According to DFT (r2SCAN), Fe5Ge (space group Cmmm) has an average volume per atom of 12 Å³/atom.
At the DFT (r2SCAN) level, LaAg3Sn2 (space group C2/m) shows a lanthanum electric field gradient (V_zz) of -3.30 ×10²¹ V/m², a η_Q(La) of 0.77, a magnitude of C_Q(La) of 16.5 MHz and a highest La NQR frequency of 3.30 MHz.
According to DFT (r2SCAN), Ti4Rh5In (space group P4/mmm) has a NN Ti–Rh separation of 2.59 Å and a NN Rh–In separation of 2.88 Å.
At the DFT (r2SCAN) level, Zr6CoRh2 (space group Amm2) shows a N(E_F) of 0.84 per eV per atom.